At the r2SCAN level, YScVFe3 (P63mc) shows a mean atomic volume of 16.5 Å³ per atom.